Calculated properties

- Ta2CTe2 (R-3m, #166): HSE03 N(E) within ~0.2 eV of EF 0.192 states/eV per atom
- YAu (Cmcm): LDA N(E) within ~0.2 eV of EF 0.674 states/eV per atom, Fermi-surface average of vF 3.801 10⁵ m/s
- Sc4C2SSe (P-6m2, #187): r2SCAN N(E) within ~0.2 eV of EF 0.051 states/eV per atom
- ZrNi2Si2 (I4/mmm, #139), +2.4% biaxial strain in the (001) plane: HSE06 N(E) within ~0.2 eV of EF 0.342 states/eV per atom, strain energy per atom 9.792 meV/atom, average in-plane stress (tensile positive) 4.685 GPa
- Rh2PtAl3 (P4/mmm, #123), on the lattice of Rh2CuAl3: PBEsol N(E) within ~0.2 eV of EF 0.451 states/eV per atom, polarization-averaged intraband plasma energy 5.460 eV, ab-plane unscreened plasma frequency 5.277 eV, bare c-axis plasma frequency ωp,c 5.809 eV, directionally averaged resistivity–mean free path product 10.41 10⁻¹⁶ Ω m², ρ0λ within the basal plane 11.52 10⁻¹⁶ Ω m²
- WCoPt (Imm2, #44), +2% uniaxial strain along [010], other dimensions held: r2SCAN N(E) within ~0.2 eV of EF 0.731 states/eV per atom, Fermi-surface average of vF 4.304 10⁵ m/s, strain energy per atom 6.788 meV/atom, uniaxial tensile stress (negative in compression) 7.833 GPa
- Ta3Ti2CN4 (P3m1): PBEsol N(E) within ~0.2 eV of EF 0.547 states/eV per atom, electron spin polarization in an energy window around EF 5.13 %, G_Hill 186.5 GPa, VRH Young's modulus 465.7 GPa, C11 584.1 GPa, C12 179.7 GPa
- PtPd (P63/mmc), on the lattice of PtAu: LDA N(E) within ~0.2 eV of EF 2.038 states/eV per atom, Fermi-surface average of vF 2.791 10⁵ m/s
- PtCd5 (P-6m2, #187): PBEsol N(E) within ~0.2 eV of EF 0.327 states/eV per atom, polarization-averaged intraband plasma energy 6.490 eV, ab-plane unscreened plasma frequency 6.078 eV, bare c-axis plasma frequency ωp,c 7.245 eV, directionally averaged resistivity–mean free path product 12.29 10⁻¹⁶ Ω m², ρ0λ within the basal plane 12.28 10⁻¹⁶ Ω m²
- NbV2Si6 (C222, #21): PBEsol N(E) within ~0.2 eV of EF 0.512 states/eV per atom
- V4MoAl (P4/mmm, #123): LAK N(E) within ~0.2 eV of EF 0.773 states/eV per atom
- Ti2NbIn (Fm-3m, #225): r2SCAN N(E) within ~0.2 eV of EF 0.851 states/eV per atom, Fermi-surface average of vF 3.736 10⁵ m/s, polarization-averaged intraband plasma energy 4.315 eV, directionally averaged resistivity–mean free path product 10.41 10⁻¹⁶ Ω m²